InAsS (space group C2/m) was studied in rev-vdW-DF2, where its lowest optical phonon frequency at Γ (imaginary shown as negative) equals 57.98 1/cm.